Simulation summary

1. silanol-terminated SiO₂ (α-cristobalite, (101) face) with 4.9 single ≡Si–OH sites per nm², C atom (in C4H9O2Sb; bonded to 3 H and C; one of 2 alike) of the adsorbed product of the step O-Sb(OEt)2* + H → O-Sb(OEt)(OCHMe)* + H2 (earlier: Sb(OEt)3 binds at O-H and loses OEt as EtOH), at a coverage of 0.61/nm²: r2SCAN+rVV10 (remark: the product may have lower forms) length of the shortest carbon–hydrogen bond 1.09 Å, largest bond length d(C–H) 1.10 Å, C-C bond distance 1.48 Å, height above the topmost non-hydrogen atom of the adsorbate-free surface 2.2 Å